Relaxed structures from a DFT study of these cases:
- C on O's site with added H near the interface of amorphous SiO2 on amorphous InGaZnO4
- C on O's site near the interface of amorphous SiO2 on amorphous InGaZnO4

They can include metastable forms and reference structures, such as a clean host or a free molecule. Learned potentials proposed many of the starting structures, and made any amorphous part.

A periodic cell (CGa20In20O149Si35Zn20, charge +3, net moment 1 μB), relaxed in HSE06:
245
Lattice="11 0 0 0 11 0 0 0 26.3236" pbc="T T T"
Si 9.272 10.118 0.084
O 6.605 1.886 0.346
O 7.61 10.052 0.254
Zn 0.512 5.757 0.392
O 4.475 10.371 0.426
O 9.784 0.602 0.526
Zn 8.635 2.188 0.519
O 1.601 7.451 0.545
O 1.852 2.435 0.598
O 4.512 3.721 0.565
Ga 6.16 0.157 0.68
O 1.771 10.38 0.709
In 5.363 5.78 0.921
O 9.631 6.007 0.94
O 6.765 7.378 1.049
O 10.021 9.082 1.091
In 0.665 0.951 1.518
In 8.752 7.547 1.839
Ga 0.9 8.763 1.841
Zn 2.808 3.688 1.87
O 8.97 3.377 1.99
O 1.035 4.783 2.115
O 6.046 0.01 2.515
Zn 4.496 9.544 2.523
O 4.31 5.559 2.673
Ga 10.557 3.798 2.772
O 2.61 8.7 2.768
O 0.251 2.135 3.149
O 6.011 3.115 3.106
O 10.861 7.62 3.113
O 0.584 10.403 3.08
O 3.135 2.611 3.443
Zn 7.855 2.787 3.42
O 8.191 8.677 3.476
Zn 3.483 7.109 3.579
Zn 7.621 10.518 3.55
In 4.898 1.516 3.671
Ga 5.528 4.735 3.819
Zn 0.73 6.001 3.756
O 7.066 5.763 3.911
O 3.873 10.756 3.972
O 8.554 1.09 4.073
O 5.017 8.257 4.08
Ga 2.135 10.131 4.072
O 10.213 4.737 4.396
Zn 6.761 7.637 4.445
In 10.615 0.765 4.636
In 9.802 8.293 4.838
O 2.301 6.27 4.867
Ga 2.627 2.248 5.178
O 1.684 0.664 5.347
O 6.7 10.146 5.429
O 4.777 4.756 5.497
Zn 4.552 9.493 5.498
O 7.267 3.393 5.553
In 8.216 5.275 5.615
O 2.333 9.097 5.596
O 4.424 1.966 5.79
O 10.179 10.039 5.774
O 8.08 7.399 5.981
O 1.886 3.653 6.139
Zn 10.907 3.906 6.109
O 10.222 2.097 6.231
Ga 3.104 5.08 6.199
O 0.003 7.144 6.157
In 8.151 1.697 6.337
Ga 1.783 7.567 6.415
C 7.385 10.675 6.354
Ga 5.569 3.557 6.745
O 9.528 4.949 7.233
O 4.242 10.183 7.223
In 2.058 10.533 7.242
O 2.819 6.418 7.376
O 7.636 10.064 7.428
Ga 4.594 0.926 7.603
O 6.141 1.915 7.652
O 6.681 4.905 7.719
Zn 10.336 9.622 7.685
Ga 10.266 6.596 7.774
O 4.022 3.979 7.934
Ga 7.59 8.211 7.906
O 2.847 1.327 8.049
O 1.476 8.661 8.176
Zn 10.512 1.752 8.266
O 0.354 0.061 8.365
O 8.59 2.245 8.398
O 9.387 8.098 8.382
Ga 2.508 3.041 8.531
Ga 7.971 3.981 8.721
Zn 5.87 6.489 8.721
O 0.688 3.249 8.799
O 0.526 6.08 8.97
O 4.431 7.651 9.231
Ga 6.796 1.41 9.418
In 2.445 6.985 9.399
O 5.093 0.519 9.581
O 6.997 8.843 9.659
Ga 10.884 4.572 9.798
Zn 4.905 4.023 9.914
O 9.039 4.867 9.94
O 6.693 3.224 9.976
In 4.967 9.452 9.966
Zn 1.058 9.565 10.078
O 3.247 2.944 10.308
O 3.618 5.55 10.634
O 6.349 5.998 10.635
O 7.744 0.588 10.736
O 2.99 10.038 10.789
O 10.414 10.277 10.805
In 8.477 9.538 10.938
In 3.232 1.039 11.074
O 1.528 7.914 11.144
Ga 8.05 5.719 11.346
O 9.839 2.424 11.437
O 0.642 4.856 11.43
Zn 2.489 4.225 11.598
Ga 4.879 6.508 11.639
O 9.088 7.17 11.718
Ga 10.673 0.812 11.844
In 7.821 2.458 11.879
O 1.368 1.504 11.999
O 4.855 8.351 12.062
O 5.796 2.308 12.332
In 0.264 6.804 12.406
O 7.705 4.454 12.629
Zn 10.62 3.734 12.686
In 2.779 8.824 12.83
O 7.682 9.373 12.852
O 3.688 1.008 13.124
O 4.684 5.526 13.232
O 2.331 6.734 13.405
O 10.002 10.936 13.383
O 2.543 4.051 13.524
Si 5.212 1.4 13.564
Zn 8.631 7.797 13.603
Ga 5.865 9.08 13.586
O 10.29 5.417 13.666
O 10.528 8.296 13.709
O 6.023 10.993 13.686
O 1.448 10.082 13.79
Zn 8.004 0.053 13.898
In 1.97 1.925 14.045
In 6.162 4.058 14.046
Si 3.194 5.484 14.008
O 8.296 1.976 14.052
O 10.925 2.557 14.168
Si 10.911 9.799 14.164
O 6.744 7.638 14.427
O 4.178 9.1 14.535
O 5.264 2.395 14.805
Si 9.544 2.444 15.018
Si 9.843 5.364 15.22
O 9.164 3.934 15.539
O 8.748 6.563 15.45
O 6.462 5.218 15.621
O 3.463 5.577 15.578
Si 7.102 6.651 15.69
O 10.371 9.937 15.698
O 2.181 1.902 16.002
O 0.149 5.595 16.112
Si 4.135 9.582 16.116
O 9.794 1.447 16.248
O 5.446 10.5 16.318
O 2.817 10.405 16.503
O 7.934 10.716 16.494
Si 9.547 10.912 16.69
O 4.399 3.64 17.086
Si 3.641 5.045 17.104
O 6.74 7.345 17.092
O 4.298 8.341 17.114
Si 2.535 0.878 17.163
Si 6.551 0.116 17.304
O 6.341 1.712 17.469
Si 0.619 5.476 17.644
O 2.143 4.947 17.719
Si 5.344 7.41 17.92
O 3.835 1.307 18.042
Si 4.977 2.447 17.987
O 4.562 6.01 18.025
O 1.327 0.773 18.217
O 9.976 10.646 18.206
O 0.518 6.969 18.264
O 10.609 4.496 18.439
O 6.511 10.457 18.782
Si 10.969 0.631 19.038
O 10.143 2.004 19.182
O 5.784 8.005 19.367
O 5.307 3.064 19.453
O 2.542 8.046 19.598
Si 10.345 3.507 19.684
Si 1.072 7.376 19.711
Si 5.851 9.537 19.928
O 4.304 9.885 20.273
O 3.096 4.148 20.431
O 0.294 0.05 20.497
O 9.038 3.967 20.542
O 0.111 8.429 20.47
O 1.193 6.04 20.599
O 0.628 3.5 20.663
Si 4.655 3.862 20.674
Si 3.291 8.768 20.838
O 5.334 5.319 20.938
Si 1.703 4.601 21.079
Si 0.601 9.718 21.328
O 6.612 9.701 21.341
O 4.01 7.608 21.732
O 2.163 9.528 21.712
O 4.808 2.981 22.023
Si 8.72 3.937 22.115
Si 4.986 6.382 22.099
O 7.399 3.094 22.48
O 6.388 7.011 22.583
O 1.838 4.72 22.686
O 8.534 5.444 22.714
O 10.817 9.817 22.724
O 8.839 8.094 22.829
Si 6.704 10.396 22.806
O 6.007 0.845 22.855
O 10.02 3.369 22.893
Si 5.997 2.442 22.953
O 8.296 10.661 23.027
Si 7.88 6.845 23.13
O 4.306 5.535 23.34
Si 9.389 9.532 23.347
Si 2.86 5.02 23.872
O 6.094 9.528 24.033
Si 10.463 3.372 24.435
O 5.655 2.882 24.486
O 0.624 2.259 24.649
O 2.872 3.635 24.747
O 2.339 6.273 24.796
O 7.719 6.8 24.768
O 9.608 9.559 24.954
O 2.884 0.866 25.126
O 10.817 4.833 25.084
O 2.848 9.056 25.113
O 9.046 3.099 25.233
Si 2.109 2.317 25.308
In 6.343 8.265 25.541
In 8.673 5.162 25.692
Si 2.784 7.536 25.714
Si 2.992 10.454 25.944
Si 5.804 3.208 26.045
O 4.357 7.268 26.152
O 6.77 4.518 26.287

A periodic cell (CGa20In20O149Si35Zn20, charge +2), relaxed in HSE06:
245
Lattice="11 0 0 0 11 0 0 0 26.3236" pbc="T T T"
Si 9.369 10.068 0.089
O 4.687 10.259 0.142
O 7.707 10.023 0.237
O 6.703 1.84 0.313
Zn 0.516 5.677 0.448
O 9.916 0.547 0.497
Zn 8.748 2.133 0.51
O 4.589 3.66 0.521
O 1.615 7.396 0.513
O 1.955 2.382 0.58
Ga 6.249 0.121 0.664
O 2.004 10.358 0.714
O 9.61 5.965 0.841
In 5.393 5.726 0.873
O 6.678 7.415 1.097
O 10.086 9.023 1.105
In 0.806 0.848 1.501
In 8.729 7.507 1.71
Zn 2.874 3.629 1.902
Ga 1.004 8.628 1.881
O 9.026 3.253 2.019
O 1.064 4.672 2.117
O 6.062 10.829 2.47
O 4.324 5.409 2.612
O 2.769 8.571 2.743
Zn 4.669 9.345 2.66
Ga 10.621 3.64 2.791
O 6.031 2.906 2.989
O 0.724 10.254 3.035
O 0.337 1.982 3.143
O 0.006 7.46 3.069
Zn 7.903 2.576 3.419
O 8.255 8.522 3.427
O 3.17 2.505 3.469
Zn 7.644 10.344 3.541
Zn 3.559 6.956 3.603
In 4.93 1.38 3.701
Ga 5.545 4.521 3.724
O 7.096 5.512 3.831
Zn 0.787 5.835 3.853
O 8.662 0.851 3.988
O 3.998 10.607 4.044
Ga 2.255 10.012 4.062
O 5.1 8.069 4.18
Zn 6.843 7.382 4.311
O 10.298 4.536 4.412
In 10.669 0.597 4.615
In 9.923 8.13 4.745
O 2.417 6.095 4.885
Ga 2.663 2.159 5.217
O 1.748 0.543 5.322
O 7.366 3.04 5.339
O 4.818 4.541 5.407
O 6.722 10.03 5.441
In 8.213 4.972 5.58
O 2.462 8.964 5.559
Zn 4.643 9.332 5.621
O 8.251 7.132 5.745
O 10.38 9.831 5.733
O 4.457 1.842 5.808
O 0.13 6.912 6.015
Zn 10.953 3.694 6.137
O 1.946 3.55 6.241
O 10.289 1.868 6.274
Ga 3.249 4.986 6.29
In 8.207 1.505 6.42
Ga 1.876 7.439 6.369
C 7.498 10.469 6.36
Ga 5.624 3.37 6.669
O 9.61 4.752 7.184
In 2.04 10.407 7.213
O 7.872 9.736 7.302
O 4.219 10.097 7.316
O 6.89 4.6 7.358
O 3.014 6.418 7.386
Ga 7.664 7.768 7.459
Ga 4.537 0.857 7.639
O 6.159 1.74 7.65
Ga 10.375 6.392 7.637
Zn 10.375 9.383 7.663
O 4.056 3.886 7.861
O 2.762 1.274 7.969
O 1.424 8.506 8.009
O 9.404 7.823 8.201
Zn 10.507 1.577 8.355
O 8.609 2.163 8.44
Ga 2.446 3.004 8.442
O 0.35 10.85 8.459
Ga 8.007 3.933 8.648
O 0.622 3.115 8.856
O 0.619 5.888 8.858
Zn 6.06 7.334 9.02
In 2.353 7.026 9.368
Ga 6.643 1.511 9.482
O 4.902 0.706 9.672
O 4.28 7.804 9.684
Zn 4.838 4.233 9.774
Ga 10.832 4.5 9.799
O 6.616 3.348 9.897
O 8.991 4.904 9.892
O 6.747 9.088 9.921
O 3.146 3.047 10.231
Zn 0.903 9.738 10.183
In 4.804 9.695 10.239
O 3.511 5.589 10.591
O 6.262 6.138 10.615
O 7.582 0.768 10.84
O 2.799 10.21 10.932
O 10.246 10.463 10.896
In 8.299 9.752 11.016
In 3.096 1.22 11.121
O 1.366 8.021 11.074
Ga 7.969 5.814 11.265
O 0.54 4.95 11.425
O 9.747 2.569 11.485
Ga 4.721 6.727 11.489
Zn 2.396 4.309 11.55
O 8.992 7.255 11.723
In 7.724 2.62 11.903
Ga 10.559 0.968 11.951
O 1.252 1.679 12.068
O 4.724 8.526 12.202
O 5.691 2.484 12.352
In 0.127 6.925 12.359
O 7.617 4.603 12.606
Zn 10.543 3.873 12.724
In 2.67 8.946 12.892
O 7.599 9.531 12.973
O 3.587 1.18 13.159
O 4.56 5.726 13.155
O 2.193 6.877 13.409
O 9.917 0.087 13.489
O 2.459 4.191 13.496
Si 5.114 1.569 13.589
Zn 8.525 7.9 13.591
O 5.905 0.154 13.727
O 10.213 5.547 13.693
O 10.425 8.424 13.705
Ga 5.765 9.219 13.669
O 1.354 10.198 13.836
Zn 7.893 0.203 13.999
In 5.997 4.257 13.954
Si 3.101 5.636 13.962
In 1.895 2.11 14.09
O 8.217 2.119 14.087
O 10.846 2.704 14.22
Si 10.82 9.908 14.204
O 6.646 7.747 14.45
O 4.07 9.222 14.62
O 5.166 2.584 14.811
Si 9.459 2.577 15.057
Si 9.766 5.492 15.243
O 3.405 5.67 15.54
O 8.667 6.684 15.475
O 9.1 4.064 15.597
O 6.386 5.316 15.591
Si 7.018 6.749 15.688
O 10.337 10.024 15.76
O 2.124 2.037 16.045
O 0.075 5.729 16.135
Si 4.042 9.698 16.185
O 9.718 1.56 16.278
O 5.38 10.585 16.355
O 7.886 10.8 16.479
O 2.737 10.532 16.593
Si 9.498 0.02 16.71
O 4.376 3.739 17.081
Si 3.59 5.125 17.062
O 6.651 7.432 17.095
Si 2.467 1.021 17.213
O 4.209 8.462 17.191
Si 6.511 0.192 17.308
O 6.304 1.785 17.447
Si 0.585 5.554 17.643
O 2.092 4.979 17.675
Si 5.266 7.495 17.932
Si 4.956 2.542 17.97
O 4.475 6.101 18.008
O 3.786 1.433 18.076
O 9.908 10.773 18.237
O 1.251 0.953 18.267
O 0.566 7.038 18.29
O 10.568 4.588 18.453
O 6.506 10.523 18.78
Si 10.898 0.746 19.084
O 10.043 2.104 19.274
O 5.358 3.141 19.424
O 5.75 8.061 19.378
O 2.605 8.109 19.636
Si 10.316 3.619 19.715
Si 1.14 7.426 19.731
Si 5.881 9.587 19.934
O 4.357 9.963 20.349
O 3.113 4.112 20.4
O 0.258 0.106 20.513
O 0.164 8.473 20.476
O 0.636 3.559 20.633
O 9.072 4.163 20.627
O 1.28 6.083 20.607
Si 4.682 3.893 20.656
O 5.295 5.378 20.901
Si 3.335 8.84 20.884
Si 1.745 4.618 21.058
O 6.719 9.714 21.302
Si 0.622 9.776 21.328
O 2.188 9.621 21.713
O 4.045 7.676 21.786
O 4.879 3.007 21.996
Si 5.003 6.415 22.097
Si 8.771 3.966 22.193
O 7.463 3.078 22.46
O 6.45 6.978 22.524
O 1.89 4.692 22.662
O 10.846 9.826 22.724
O 6.062 0.834 22.8
Si 6.758 10.38 22.785
Si 6.054 2.429 22.924
O 10.092 3.356 22.891
O 8.895 8.055 22.853
O 8.545 5.398 22.994
O 8.34 10.633 23.074
Si 7.877 6.872 23.218
O 4.344 5.544 23.328
Si 9.438 9.501 23.372
Si 2.901 5 23.855
O 6.121 9.464 23.944
Si 10.545 3.323 24.438
O 5.727 2.844 24.46
O 0.71 2.214 24.631
O 2.937 3.613 24.719
O 2.344 6.25 24.745
O 7.654 6.888 24.839
O 9.71 9.5 24.962
O 2.978 0.838 25.062
O 10.894 4.781 25.083
O 2.868 9.007 25.051
O 9.119 3.04 25.211
Si 2.199 2.279 25.291
In 8.706 5.139 25.546
In 6.217 8.347 25.592
Si 2.785 7.498 25.677
Si 3.127 10.411 25.859
Si 5.892 3.159 26.024
O 4.351 7.208 26.117
O 6.839 4.49 26.242

A periodic cell (CGa20In20O149Si35Zn20, charge +2), relaxed in HSE06:
245
Lattice="11 0 0 0 11 0 0 0 26.3236" pbc="T T T"
Si 9.356 10.121 0.094
O 4.675 10.303 0.118
O 7.697 10.071 0.258
O 6.683 1.882 0.365
Zn 0.487 5.749 0.449
O 9.903 0.599 0.516
Zn 8.73 2.175 0.532
O 4.573 3.697 0.546
O 1.605 7.443 0.526
O 1.946 2.432 0.593
Ga 6.225 0.15 0.677
O 1.994 10.392 0.728
In 5.371 5.768 0.917
O 9.586 6.04 0.873
O 6.653 7.457 1.077
O 10.079 9.071 1.101
In 0.807 0.901 1.508
In 8.683 7.584 1.731
Zn 2.871 3.683 1.909
Ga 0.983 8.696 1.887
O 8.986 3.347 2.02
O 1.036 4.732 2.123
O 6.005 10.877 2.488
O 4.249 5.445 2.635
Zn 4.646 9.376 2.726
Ga 10.588 3.714 2.788
O 2.736 8.62 2.789
O 0.704 10.325 3.048
O 0.278 2.048 3.127
O 5.97 2.974 3.074
O 10.98 7.543 3.091
O 3.114 2.499 3.447
Zn 7.833 2.711 3.407
O 8.197 8.636 3.413
Zn 7.616 10.447 3.567
In 4.88 1.408 3.723
Zn 3.512 6.997 3.652
Ga 5.493 4.609 3.776
O 7.027 5.614 3.77
Zn 0.774 5.916 3.807
O 8.567 1.01 4.024
Ga 2.211 10.053 4.11
O 3.968 10.627 4.119
O 5.065 8.09 4.237
O 10.265 4.637 4.411
Zn 6.844 7.484 4.437
In 10.625 0.692 4.605
In 9.865 8.188 4.756
O 2.325 6.179 4.928
Ga 2.613 2.196 5.206
O 1.693 0.59 5.341
O 7.293 3.278 5.464
O 4.754 4.63 5.454
In 8.293 5.126 5.453
O 6.702 10.083 5.472
O 2.368 9.021 5.636
O 8.297 7.167 5.714
Zn 4.611 9.338 5.669
O 10.195 9.955 5.684
O 4.402 1.893 5.823
O 10.236 2.009 6.222
O 1.877 3.599 6.167
Zn 10.912 3.831 6.188
O 0.048 7.087 6.166
In 8.167 1.628 6.339
Ga 3.141 5.01 6.285
C 7.436 10.601 6.37
Ga 1.803 7.504 6.484
Ga 5.559 3.461 6.724
O 9.484 4.86 7.219
In 2.003 10.459 7.255
O 2.962 6.429 7.412
O 7.73 9.992 7.434
O 4.236 10.094 7.365
O 6.131 1.816 7.643
O 6.62 4.766 7.647
Zn 10.108 9.62 7.607
Ga 4.551 0.869 7.654
Ga 10.153 6.562 7.709
O 3.97 3.918 7.895
O 2.78 1.267 8.034
Ga 7.413 8.188 8.166
O 1.525 8.606 8.214
Zn 10.481 1.688 8.295
O 0.253 10.952 8.328
O 8.572 2.216 8.391
O 9.297 8.051 8.36
Ga 2.466 2.988 8.531
Zn 5.842 6.505 8.547
Ga 7.952 3.972 8.666
O 0.642 3.199 8.813
O 0.483 6.029 8.866
Ga 6.751 1.429 9.441
In 2.362 6.946 9.421
O 5.027 0.572 9.636
O 4.385 7.582 9.574
Ga 10.832 4.569 9.768
O 6.958 9.072 9.807
Zn 4.883 4.057 9.922
O 8.99 4.878 9.908
O 6.665 3.235 9.959
In 4.895 9.502 10.001
Zn 0.971 9.57 10.044
O 3.213 2.923 10.287
O 6.287 5.961 10.546
O 3.512 5.481 10.604
O 7.706 0.696 10.802
O 2.903 10.073 10.813
O 10.397 10.369 10.851
In 8.449 9.699 11.04
In 3.19 1.059 11.116
O 1.439 7.934 11.128
Ga 7.976 5.757 11.285
O 0.58 4.898 11.403
Ga 4.787 6.641 11.409
O 9.809 2.483 11.459
Zn 2.41 4.193 11.574
O 9.017 7.191 11.727
Ga 10.657 0.891 11.901
In 7.781 2.538 11.893
O 1.343 1.605 12.04
O 4.812 8.446 12.096
O 5.74 2.403 12.348
In 0.185 6.85 12.394
O 7.664 4.527 12.617
Zn 10.574 3.798 12.689
In 2.732 8.862 12.816
O 7.658 9.455 12.939
O 4.616 5.657 13.123
O 3.647 1.074 13.16
O 9.97 0.003 13.424
O 2.247 6.808 13.418
O 2.516 4.12 13.506
Si 5.171 1.484 13.584
Zn 8.566 7.825 13.594
Ga 5.815 9.145 13.597
O 5.977 0.078 13.705
O 10.256 5.463 13.681
O 10.462 8.349 13.708
O 1.41 10.11 13.786
In 6.036 4.182 13.949
Si 3.166 5.571 13.948
Zn 7.952 0.125 13.987
In 1.955 2.038 14.074
O 8.275 2.041 14.069
O 10.9 2.634 14.189
Si 10.876 9.841 14.169
O 6.683 7.688 14.432
O 4.127 9.163 14.553
O 5.211 2.502 14.805
Si 9.516 2.511 15.032
Si 9.802 5.421 15.229
O 8.699 6.613 15.45
O 3.471 5.61 15.526
O 9.144 3.991 15.58
O 6.417 5.254 15.581
Si 7.05 6.687 15.67
O 10.379 9.982 15.722
O 2.152 1.977 16.033
O 0.105 5.675 16.123
Si 4.094 9.643 16.122
O 9.78 1.505 16.259
O 5.419 10.548 16.314
O 7.925 10.766 16.45
O 2.786 10.473 16.536
Si 9.54 10.967 16.684
O 4.398 3.688 17.09
Si 3.628 5.084 17.056
O 6.7 7.372 17.082
O 4.264 8.408 17.129
Si 2.507 0.948 17.187
Si 6.543 0.155 17.276
O 6.332 1.747 17.446
Si 0.612 5.52 17.634
O 2.126 4.963 17.664
Si 5.307 7.454 17.907
Si 4.977 2.49 17.975
O 4.514 6.061 17.999
O 3.819 1.366 18.058
O 1.294 0.858 18.246
O 9.938 10.72 18.214
O 0.565 7.01 18.269
O 10.603 4.553 18.453
O 6.535 10.481 18.746
Si 10.931 0.695 19.057
O 10.096 2.066 19.234
O 5.352 3.085 19.441
O 5.771 8.037 19.354
O 2.598 8.098 19.597
Si 10.337 3.576 19.706
Si 1.139 7.404 19.708
Si 5.889 9.567 19.905
O 4.36 9.942 20.296
O 3.113 4.084 20.408
O 0.262 0.074 20.5
O 0.166 8.442 20.472
O 9.073 4.098 20.604
O 1.291 6.059 20.579
O 0.638 3.535 20.654
Si 4.682 3.865 20.663
Si 3.336 8.825 20.842
O 5.299 5.35 20.899
Si 1.746 4.602 21.06
Si 0.627 9.747 21.319
O 6.706 9.727 21.284
O 4.044 7.661 21.742
O 2.198 9.6 21.688
O 4.872 3.004 22.021
Si 5.004 6.41 22.076
Si 8.766 3.974 22.178
O 7.456 3.094 22.477
O 6.443 6.993 22.497
O 1.886 4.712 22.663
O 10.86 9.808 22.723
O 6.066 0.844 22.818
Si 6.765 10.393 22.765
Si 6.054 2.439 22.948
O 10.08 3.384 22.907
O 8.546 5.428 22.922
O 8.887 8.076 22.865
O 8.351 10.654 23.028
Si 7.87 6.881 23.194
O 4.338 5.568 23.326
Si 9.439 9.524 23.365
Si 2.893 5.036 23.856
O 6.144 9.469 23.927
O 5.729 2.856 24.488
Si 10.518 3.374 24.456
O 0.687 2.272 24.657
O 2.928 3.654 24.732
O 2.329 6.288 24.742
O 7.633 6.881 24.815
O 9.691 9.568 24.96
O 2.945 0.877 25.071
O 10.858 4.839 25.098
O 2.85 9.043 25.055
O 9.096 3.091 25.235
Si 2.182 2.326 25.302
In 8.681 5.184 25.593
In 6.195 8.357 25.57
Si 2.769 7.534 25.68
Si 3.11 10.449 25.862
Si 5.876 3.195 26.05
O 4.331 7.234 26.124
O 6.815 4.528 26.276

A periodic cell (CGa20In20O149Si35Zn20, charge +5, net moment 1 μB), relaxed in HSE06:
245
Lattice="11 0 0 0 11 0 0 0 26.3236" pbc="T T T"
Si 9.279 10.058 0.034
Zn 0.717 5.826 0.104
Zn 8.675 2.11 0.198
O 9.814 0.567 0.337
O 6.651 1.91 0.314
O 7.628 10.049 0.277
O 1.861 2.349 0.433
O 4.473 10.49 0.447
O 4.574 3.763 0.534
O 1.817 7.494 0.508
O 1.784 10.365 0.608
Ga 6.196 0.183 0.655
In 5.515 5.804 0.946
O 9.868 6.011 0.962
O 7.032 7.318 1.047
O 10.078 9.114 1.079
In 0.632 0.947 1.362
O 9.067 3.433 1.584
Zn 2.865 3.618 1.611
Ga 1.097 8.82 1.68
O 1.264 4.82 1.762
In 8.964 7.524 1.956
Ga 10.649 3.984 2.352
O 6.125 0.13 2.519
Zn 4.558 9.742 2.511
O 4.545 5.751 2.723
O 2.718 8.907 2.76
O 0.247 2.283 2.859
Zn 7.937 2.865 2.97
O 0.131 7.743 2.963
O 6.123 3.311 3.143
O 0.551 10.523 3.091
O 3.175 2.669 3.263
Zn 0.989 6.023 3.37
Zn 3.687 7.3 3.49
In 4.966 1.702 3.648
Zn 7.701 10.582 3.566
O 8.447 8.752 3.652
Ga 5.641 4.902 3.949
O 10.449 4.943 3.908
O 8.51 1.297 3.964
O 5.16 8.479 4.047
Ga 2.182 10.374 4.008
O 3.934 10.921 4.012
O 7.16 5.933 4.215
In 10.654 1.172 4.489
Zn 6.889 7.83 4.582
In 10.419 8.864 4.557
O 2.407 6.416 4.676
Ga 2.597 2.495 5.006
O 1.667 0.903 5.244
Zn 4.733 9.718 5.449
O 1.731 9.29 5.477
O 6.774 10.267 5.495
O 4.789 4.937 5.598
O 9.86 10.54 5.639
O 4.326 2.171 5.707
Zn 10.748 4.334 5.686
O 7.008 3.485 5.777
O 1.768 3.898 5.859
O 10.133 2.523 6.01
O 10.891 7.428 6.038
Ga 1.729 7.547 5.984
In 8.148 1.853 6.152
Ga 3.068 5.165 6.239
In 7.579 5.475 6.211
C 7.289 10.899 6.463
O 7.082 7.498 6.591
Ga 5.352 3.421 6.754
O 9.471 5.229 7.04
O 3.976 10.238 7.073
In 1.869 10.653 7.152
O 2.574 6.618 7.272
O 10.906 0.233 7.567
Ga 10.19 6.822 7.636
O 7.258 10.399 7.646
O 5.88 1.853 7.807
Zn 10.528 2.092 7.935
O 3.803 4.175 7.87
Ga 4.456 0.744 7.952
O 6.509 4.793 7.991
Ga 7.466 8.49 8.037
O 2.727 1.31 8.339
O 8.545 2.209 8.283
O 9.272 8.262 8.333
O 1.407 9.107 8.627
Zn 10.439 9.739 8.621
Ga 2.566 3.106 8.736
O 0.718 3.358 8.859
Ga 7.818 3.803 8.876
Zn 5.109 5.84 8.9
O 0.351 6.297 8.956
O 4.342 7.581 9.158
Ga 6.909 1.117 9.303
In 2.28 7.159 9.349
O 5.093 0.265 9.697
Ga 10.8 4.731 9.722
O 6.938 8.659 9.775
O 8.933 4.835 9.927
O 6.831 2.852 10.121
In 4.953 9.216 10.2
O 3.406 2.955 10.473
Zn 1.258 9.588 10.564
O 10.396 10.22 10.605
O 7.765 0.316 10.729
O 3.33 5.688 10.683
O 6.055 5.518 10.788
Zn 5.243 3.578 10.932
In 8.43 9.304 11.144
O 3.128 9.947 11.146
In 3.28 0.985 11.161
O 1.553 7.857 11.344
O 9.762 2.319 11.402
O 0.514 4.839 11.412
Ga 7.884 5.577 11.366
Zn 2.373 4.241 11.604
O 8.74 7.134 11.737
Ga 10.631 0.752 11.765
Ga 4.684 6.35 11.76
O 1.349 1.358 11.925
In 7.796 2.132 11.949
O 4.912 8.156 12.176
O 5.682 2.156 12.294
Zn 10.422 3.701 12.61
O 7.692 4.238 12.639
In 0.424 6.66 12.593
In 2.823 8.742 13.038
O 7.689 9.292 13.097
O 3.601 0.999 13.247
O 9.967 10.808 13.235
O 4.659 5.255 13.278
O 2.42 3.963 13.548
O 2.398 6.619 13.53
Si 5.145 1.315 13.624
O 10.483 8.201 13.636
O 10.192 5.37 13.672
Zn 8.601 7.604 13.693
Ga 5.885 8.939 13.705
O 5.942 10.906 13.668
O 1.401 10 13.828
O 8.254 1.839 14.108
In 1.861 1.859 14.075
O 10.851 2.497 14.073
Si 3.195 5.301 14.098
Si 10.848 9.714 14.098
In 6.321 3.979 14.23
Zn 7.9 10.921 14.209
O 6.703 7.446 14.517
O 4.209 8.975 14.639
O 5.357 2.321 14.828
Si 9.536 2.358 15.012
Si 9.849 5.279 15.263
O 9.145 3.846 15.53
O 8.769 6.482 15.548
O 3.514 5.457 15.639
O 10.26 9.848 15.611
O 6.515 5.108 15.82
Si 7.123 6.559 15.828
O 2.135 1.814 16.03
O 0.209 5.5 16.066
O 9.864 1.363 16.217
Si 4.158 9.502 16.215
O 5.474 10.427 16.338
O 7.932 10.705 16.445
O 2.832 10.329 16.517
Si 9.563 10.842 16.677
O 4.41 3.551 17.124
Si 2.533 0.797 17.19
Si 3.674 4.963 17.181
O 6.774 7.303 17.195
O 4.335 8.285 17.227
Si 6.561 0.055 17.342
O 6.352 1.643 17.511
Si 0.647 5.431 17.628
O 2.164 4.896 17.754
O 3.846 1.223 18.05
Si 4.983 2.369 18.042
Si 5.375 7.34 18.03
O 4.602 5.932 18.085
O 0.534 6.936 18.213
O 9.986 10.56 18.18
O 1.352 0.632 18.259
O 10.608 4.445 18.358
O 6.573 10.355 18.789
Si 10.968 0.552 19.043
O 10.178 1.946 19.091
O 5.314 3 19.489
O 5.825 7.934 19.466
Si 10.362 3.449 19.606
O 2.549 8.014 19.565
Si 1.076 7.349 19.673
Si 5.882 9.489 19.974
O 4.326 9.847 20.239
O 9.018 3.885 20.399
O 3.119 4.144 20.433
O 0.119 8.401 20.436
O 0.22 0.007 20.525
O 1.182 6.005 20.547
O 0.652 3.469 20.577
Si 4.673 3.841 20.693
Si 3.297 8.741 20.807
O 5.377 5.292 20.927
Si 1.703 4.578 21.046
Si 0.601 9.672 21.328
O 6.62 9.701 21.381
O 4.01 7.58 21.702
O 2.174 9.516 21.67
O 4.807 2.955 22.037
Si 8.711 3.927 21.974
Si 5.008 6.37 22.074
O 7.417 3.066 22.391
O 8.511 5.454 22.467
O 6.376 7.016 22.62
O 10.056 3.422 22.719
O 1.828 4.726 22.659
O 8.82 8.075 22.732
O 10.858 9.729 22.751
Si 6.756 10.398 22.842
O 6.046 0.839 22.901
Si 6.034 2.438 22.932
O 8.358 10.658 23.012
Si 7.906 6.797 23.051
O 4.323 5.507 23.293
Si 9.397 9.47 23.31
Si 2.893 4.988 23.822
O 6.191 9.54 24.096
Si 10.491 3.42 24.255
O 0.635 2.28 24.473
O 5.723 2.926 24.457
O 2.918 3.59 24.668
O 7.847 6.7 24.698
O 2.438 6.233 24.822
O 9.528 9.391 24.931
O 2.883 0.814 24.974
O 9.06 3.153 25.024
O 10.849 4.86 24.951
Si 2.111 2.267 25.146
O 3.011 9.048 25.058
In 6.578 8.207 25.52
Si 2.986 7.533 25.664
In 8.783 5.144 25.784
Si 3.051 10.462 25.865
Si 5.858 3.244 26.009
O 4.553 7.265 26.099
O 6.845 4.524 26.285
